Within r2SCAN+rVV10, Ge2As2Te5 (space group P-3m1) (+1% uniaxial strain along [0001]) is found to have a strain-induced change in total energy of 0.250 meV per atom and a longitudinal stress in uniaxial tension (+) or compression (−) of 0.339 GPa.
tetragonal UPt2In (space group I4/mmm) (+1% biaxial strain in the (001) plane) was studied in LDA (VWN), where its density of states within about 0.4 eV of the Fermi energy equals 1.794 states/eV per atom and its maximum atom-resolved spin moment equals 1.333 μB.
Within PET-OMat-S (machine-learned potential), tetragonal CsKCa2As2 (space group P4mm) is found to have a polycrystalline shear modulus in the Voigt-Reuss-Hill approximation of 8.54 GPa, an E_Hill of 22.49 GPa, a stiffness matrix element C11 of 41.33 GPa, a stiffness matrix element C12 of 6.74 GPa, a stiffness matrix element C13 of 14.04 GPa and a stiffness matrix element C33 of 31.99 GPa.
rhombohedral GaCoF6 (space group R-3) (+0.75% uniaxial strain along [0001]) was studied in CHGNet 0.3.0 (machine-learned potential), where its strain-induced change in total energy equals 0.094 meV per atom and its longitudinal stress in uniaxial tension (+) or compression (−) equals 0.292 GPa.
InSb (space group Cmcm) (+2% biaxial strain in the (100) plane) was studied in LAK, where its density of states within about 0.4 eV of the Fermi energy equals 0.372 states/eV per atom.
Within DFT-LDA, monoclinic C4Br2F6Te (space group C2/c) (at 6 GPa) is found to have a calculated minimum vertical band gap of 2.142 eV.
Within r2SCAN meta-GGA, B1 titanium(IV) carbide (+1% uniaxial strain along [110]) is found to have a calculated band gap of 0.0 eV.
Within r2SCAN meta-GGA, cubic HfCu4Zn (space group F-43m) is found to have a lattice parameter a of 6.845 Å, a density of 10.32 g/cm³, an average nearest-neighbour interatomic distance of 2.554 Å, a distance from hafnium to the closest atom in its first coordination shell of 2.838 Å and a largest Hf–ligand distance in the first coordination shell of 2.964 Å.
Within BEEF-vdW, orthorhombic Sr2NiTeO6 (space group Immm) (spins up-up-down) is found to have a maximum atom-resolved spin moment of 1.557 μB and a relative energy E_rel (ferromagnetic start = 0) of -76.70 meV per Ni atom.
Within HSE06 hybrid DFT, cubic elemental iron (space group Fm-3m) (+1.5% uniaxial strain along [111]) (remark: doubtful) is found to have a maximum atom-resolved spin moment of 2.752 μB. Measurements on unstrained Fe (γ (fcc)) find an ordered moment of 0.7 μB (for Fe, precipitates in fcc copper, 1.5-4.6 K, neutron diffraction).
cubic NbPtCu4 (space group F-43m) was studied in GGA-PBEsol, where its calculated band gap equals 0.0 eV.
OsTlBr6 (space group R-3m) was studied in GGA-PBEsol, where its heat of formation equals -0.4 eV per atom.
orthorhombic LaLu2TaO7 (space group Cmcm) was studied in DFT-LDA, where its calculated minimum vertical band gap equals 3.604 eV.
Within GGA-PBEsol, tetragonal Ca2HfTiO6 (space group I4/m) (remark: doubtful) is found to have a harmonic average of the effective mass of holes over crystal directions of 0.708 m_0.
monoclinic ordered CBr0.5Cl0.5 (space group C2/c) was studied in r2SCAN+D3(BJ), where its mean first-shell distance at the Cl site equals 1.704 Å.
Within r2SCAN meta-GGA, monoclinic Co3Pt8 (space group C2/m) is found to have a net magnetization of 0.8 μB per atom.
Within GGA-PBEsol, monoclinic Mn2FePtNi8 (space group Cm) is found to have a lattice parameter a of 8.711 Å, a unit-cell parameter b of 5.031 Å, a unit-cell edge length c of 6.147 Å, a density of 10.24 g/cm³, an average nearest-neighbour interatomic distance of 2.472 Å and an interaxial angle β in the conventional cell of 90.01 degrees.
trigonal ruthenium triiodide (space group P-31m) was studied in rVV10, where its density of states within about 0.2 eV of the Fermi energy equals 1.107 states/eV per atom, its spin polarisation in the vicinity of the Fermi level equals -26.80 %, its polycrystalline shear modulus in the Voigt-Reuss-Hill approximation equals 9.19 GPa, its E_Hill equals 24.02 GPa, its stiffness matrix element C11 equals 48.59 GPa and its stiffness matrix element C12 equals 18.69 GPa.
Sr2Ni6Sn (space group C2/m) was studied in HSE03, where its cell volume per atom equals 17 A^3/atom.
orthorhombic W4IrPt3 (space group Fmm2) was studied in TPSS, where its density of states within about 0.2 eV of the Fermi energy equals 0.556 states/eV per atom.
Within GGA-PBEsol, tetragonal FeSc2Si2 (space group P4/mbm) is found to have a heat of formation of -0.7 eV per atom.
SrRhO6Br (space group P312) was studied in GGA-PBEsol, where its cell volume per atom equals 13 A^3/atom.
tetragonal dimagnesium titanate (space group I4/mmm) was studied in GGA-PBEsol, where its cell volume per atom equals 11 A^3/atom.
trigonal disodium hexafluoroiridate (space group P-31m) (at 5 GPa) was studied in GGA-PBEsol, where its net magnetization equals 0.1 μB per atom.
cubic RhPdIn2 (space group Fm-3m) was studied in HISS, where its bulk modulus B equals 158 GPa.
InAlPAs (space group P3m1) was studied in GGA-PBEsol, where its transverse elastic wave velocity in the polycrystal equals 2.805 km s⁻¹ and its elastic Debye temperature θD equals 322.7 K.
Within r2SCAN+D3(BJ), triclinic C16H22Br6F2Sb2Sn (space group P-1) is found to have a lowest ω_opt(Γ) (< 0 if imaginary) of 26.45 cm^-1, a mean high-frequency relative permittivity of 3.075 and a long-wavelength refractive index n∞ averaged over polarisation directions of 1.754.
monoclinic auric chloride (space group P2_1/c) (-1.5% uniaxial strain along [100]) was studied in HSE06+D3, where its largest Cl–ligand distance in the first coordination shell equals 2.345 Å and its average transverse strain equals 0.309 %.
KAuC2N2 (space group R-3m) was studied in r2SCAN meta-GGA (remark: doubtful: it relaxed to a cell whose proportions differ from the given one's by over 8%), where its average electron effective mass equals 0.67 m_0.
Within DFT-LDA, CoNi3Cu4 (space group P-4m2) is found to have a stiffness matrix element C13 of 192.3 GPa, a stiffness matrix element C33 of 282.9 GPa, a stiffness matrix element C44 of 127.8 GPa, a maximum atom-resolved spin moment of 1.468 μB, a magnetocrystalline anisotropy energy E_MCA (positive favors an easy axis) of -0.019 meV per atom and a MAE per unit volume (positive for easy-axis anisotropy) of -0.285 MJ/m³.
NpPd2Ge2 (space group I4/mmm) was studied in optB86b-vdW, where its calculated band gap equals 0.0 eV.
Within MACE-MPA-0 (machine-learned potential), BaZrPbO5 (space group C2/c) (+1% biaxial strain in the (100) plane) is found to have a strain-induced change in total energy of 1.884 meV per atom and a mean in-plane normal stress in the tension-positive convention of 1.708 GPa.